First-principles data

[detailed balance with unit sticking on r2SCAN+rVV10//rev-vdW-DF2] SiBr3Cl adsorbed on Si-terminated C49-TiSi2(021) (axes a < c < b) (remark: the same calculation in rev-vdW-DF2 missed its lab check on binding energies): common logarithm of the desorption rate coefficient k_des in s⁻¹ at 200 °C = 12.9, common logarithm of the desorption rate coefficient k_des in s⁻¹ at 300 °C = 13.5, common logarithm of the desorption rate coefficient k_des in s⁻¹ at 400 °C = 13.9
[detailed balance with unit sticking on rev-vdW-DF2] Zn(C2H5)(hfac) adsorbed on Cu(111), hfac: hexafluoroacetylacetonate (remark: this method missed its lab check on binding energies): common logarithm of the desorption rate coefficient k_des in s⁻¹ at 200 °C = 6.4, common logarithm of the desorption rate coefficient k_des in s⁻¹ at 300 °C = 8.4, common logarithm of the desorption rate coefficient k_des in s⁻¹ at 400 °C = 9.7
[detailed balance with unit sticking on RPBE//rev-vdW-DF2] CH2CHCCH adsorbed on the Mo (111) facet (remark: the same calculation in rev-vdW-DF2 missed its lab check on binding energies): common logarithm of the desorption rate coefficient k_des in s⁻¹ at 200 °C = -10.0, common logarithm of the desorption rate coefficient k_des in s⁻¹ at 300 °C = -4.9, common logarithm of the desorption rate coefficient k_des in s⁻¹ at 400 °C = -1.4
[detailed balance with unit sticking on r2SCAN+rVV10//rev-vdW-DF2] SiH3CH2CHCH2 adsorbed on Co/Si-terminated CoSi(100) (remark: the same calculation in rev-vdW-DF2 missed its lab check on binding energies; some starts fell apart, so it may be short-lived; the slab's lower magnetic state isn't used): common logarithm of the desorption rate coefficient k_des in s⁻¹ at 200 °C = -7.7, common logarithm of the desorption rate coefficient k_des in s⁻¹ at 300 °C = -3.1, common logarithm of the desorption rate coefficient k_des in s⁻¹ at 400 °C = 0.1
[detailed balance with unit sticking on optB88-vdW//rev-vdW-DF2] adsorbed CH3CCC(CH3)O on Al/Ni-terminated NiAl(110) (remark: the same calculation in rev-vdW-DF2 missed its lab check on binding energies): common logarithm of the desorption rate coefficient k_des in s⁻¹ at 200 °C = -7.7, common logarithm of the desorption rate coefficient k_des in s⁻¹ at 300 °C = -3.0, common logarithm of the desorption rate coefficient k_des in s⁻¹ at 400 °C = 0.4
[detailed balance with unit sticking on optB88-vdW//rev-vdW-DF2] CO adsorbed on Ru(10-15) (remark: the same calculation in rev-vdW-DF2 missed its lab check on binding energies): common logarithm of the desorption rate coefficient k_des in s⁻¹ at 200 °C = -4.6, common logarithm of the desorption rate coefficient k_des in s⁻¹ at 300 °C = -0.9, common logarithm of the desorption rate coefficient k_des in s⁻¹ at 400 °C = 1.7
[detailed balance with unit sticking on rev-vdW-DF2] C2H4 on the Mo/Si-terminated (110) surface of tetragonal MoSi2 (remark: this method missed its lab check on binding energies): common logarithm of the desorption rate coefficient k_des in s⁻¹ at 200 °C = 4.3, common logarithm of the desorption rate coefficient k_des in s⁻¹ at 300 °C = 6.6, common logarithm of the desorption rate coefficient k_des in s⁻¹ at 400 °C = 8.2
[detailed balance with unit sticking on rev-vdW-DF2] adsorbed Al(CH3)2Br on the Al-terminated γ-TiAl(110) surface (remark: this method missed its lab check on binding energies): common logarithm of the desorption rate coefficient k_des in s⁻¹ at 200 °C = 4.2, common logarithm of the desorption rate coefficient k_des in s⁻¹ at 300 °C = 6.6, common logarithm of the desorption rate coefficient k_des in s⁻¹ at 400 °C = 8.2
[detailed balance with unit sticking on optB88-vdW//rev-vdW-DF2] AlH2(EtCp) adsorbed on Al/Co-terminated CoAl(110) (remark: the same calculation in rev-vdW-DF2 missed its lab check on binding energies; some starts fell apart, so it may be short-lived): common logarithm of the desorption rate coefficient k_des in s⁻¹ at 200 °C = -18.8, common logarithm of the desorption rate coefficient k_des in s⁻¹ at 300 °C = -12.0, common logarithm of the desorption rate coefficient k_des in s⁻¹ at 400 °C = -7.3
[detailed balance with unit sticking on rev-vdW-DF2] CH3Cl(ads) on IrSi(011) (b < a < c setting) with outermost Si layer (remark: this method missed its lab check on binding energies): common logarithm of the desorption rate coefficient k_des in s⁻¹ at 200 °C = 10.3, common logarithm of the desorption rate coefficient k_des in s⁻¹ at 300 °C = 11.0, common logarithm of the desorption rate coefficient k_des in s⁻¹ at 400 °C = 11.5
[detailed balance with unit sticking on RPBE//rev-vdW-DF2] AlCl3 adsorbed on Al-terminated Al3Ti(110) (remark: the same calculation in rev-vdW-DF2 missed its lab check on binding energies): common logarithm of the desorption rate coefficient k_des in s⁻¹ at 200 °C = 4.2, common logarithm of the desorption rate coefficient k_des in s⁻¹ at 300 °C = 6.3, common logarithm of the desorption rate coefficient k_des in s⁻¹ at 400 °C = 7.7
[detailed balance with unit sticking on rev-vdW-DF2] CH3CHCO adsorbed on the Co (0001) facet (remark: this method missed its lab check on binding energies): common logarithm of the desorption rate coefficient k_des in s⁻¹ at 200 °C = 1.0, common logarithm of the desorption rate coefficient k_des in s⁻¹ at 300 °C = 4.0, common logarithm of the desorption rate coefficient k_des in s⁻¹ at 400 °C = 6.0
[detailed balance with unit sticking on r2SCAN+rVV10//rev-vdW-DF2] Cl* on W(110) (remark: the same calculation in rev-vdW-DF2 missed its lab check on binding energies): common logarithm of the desorption rate coefficient k_des in s⁻¹ at 200 °C = -32.3, common logarithm of the desorption rate coefficient k_des in s⁻¹ at 300 °C = -24.2, common logarithm of the desorption rate coefficient k_des in s⁻¹ at 400 °C = -18.4
[detailed balance with unit sticking on optB88-vdW//rev-vdW-DF2] WOI2 adsorbed on Si-terminated tetragonal WSi2(112) (remark: the same calculation in rev-vdW-DF2 missed its lab check on binding energies; the surface itself rearranges; some starts fell apart, so it may be short-lived): common logarithm of the desorption rate coefficient k_des in s⁻¹ at 200 °C = -29.0, common logarithm of the desorption rate coefficient k_des in s⁻¹ at 300 °C = -20.6, common logarithm of the desorption rate coefficient k_des in s⁻¹ at 400 °C = -14.7
[detailed balance with unit sticking on rev-vdW-DF2] adsorbed AlHCl2 on Al/Ir-terminated IrAl(110) (remark: this method missed its lab check on binding energies; a bond is so stretched that an adsorbate may be little more than its pieces): common logarithm of the desorption rate coefficient k_des in s⁻¹ at 200 °C = -14.9, common logarithm of the desorption rate coefficient k_des in s⁻¹ at 300 °C = -9.4, common logarithm of the desorption rate coefficient k_des in s⁻¹ at 400 °C = -5.6
[detailed balance with unit sticking on r2SCAN+rVV10//rev-vdW-DF2] SiBr4 on the Si-terminated (110) surface of Mo3Si (remark: the same calculation in rev-vdW-DF2 missed its lab check on binding energies): common logarithm of the desorption rate coefficient k_des in s⁻¹ at 200 °C = 10.0, common logarithm of the desorption rate coefficient k_des in s⁻¹ at 300 °C = 11.0, common logarithm of the desorption rate coefficient k_des in s⁻¹ at 400 °C = 11.7
[detailed balance with unit sticking on r2SCAN+rVV10//rev-vdW-DF2] NH3/θ-CuAl2(001) (Al-terminated) (remark: the same calculation in rev-vdW-DF2 missed its lab check on binding energies): common logarithm of the desorption rate coefficient k_des in s⁻¹ at 200 °C = 5.6, common logarithm of the desorption rate coefficient k_des in s⁻¹ at 300 °C = 7.3, common logarithm of the desorption rate coefficient k_des in s⁻¹ at 400 °C = 8.4
[detailed balance with unit sticking on optB88-vdW//rev-vdW-DF2] SiH3F on the Si-terminated (10-12) surface of TaSi2 (remark: the same calculation in rev-vdW-DF2 missed its lab check on binding energies; some starts fell apart, so it may be short-lived): common logarithm of the desorption rate coefficient k_des in s⁻¹ at 200 °C = 8.4, common logarithm of the desorption rate coefficient k_des in s⁻¹ at 300 °C = 9.8, common logarithm of the desorption rate coefficient k_des in s⁻¹ at 400 °C = 10.8
[detailed balance with unit sticking on r2SCAN+rVV10//rev-vdW-DF2] cyclo-CH2CH2CH2CH2CH2 adsorbed on Rh(111) (remark: the same calculation in rev-vdW-DF2 missed its lab check on binding energies; the slab's lower magnetic state isn't used): common logarithm of the desorption rate coefficient k_des in s⁻¹ at 200 °C = 7.4, common logarithm of the desorption rate coefficient k_des in s⁻¹ at 300 °C = 8.9, common logarithm of the desorption rate coefficient k_des in s⁻¹ at 400 °C = 9.9
[detailed balance with unit sticking on optB88-vdW//rev-vdW-DF2] PtF4(ads) on PtSi(011) (b < a < c setting) with outermost Si layer (remark: the same calculation in rev-vdW-DF2 missed its lab check on binding energies): common logarithm of the desorption rate coefficient k_des in s⁻¹ at 200 °C = -42.6, common logarithm of the desorption rate coefficient k_des in s⁻¹ at 300 °C = -32.3, common logarithm of the desorption rate coefficient k_des in s⁻¹ at 400 °C = -25.0
[detailed balance with unit sticking on r2SCAN+rVV10//rev-vdW-DF2] HCN adsorbed on the Ir (111) facet (remark: the same calculation in rev-vdW-DF2 missed its lab check on binding energies): common logarithm of the desorption rate coefficient k_des in s⁻¹ at 200 °C = -0.2, common logarithm of the desorption rate coefficient k_des in s⁻¹ at 300 °C = 2.8, common logarithm of the desorption rate coefficient k_des in s⁻¹ at 400 °C = 4.8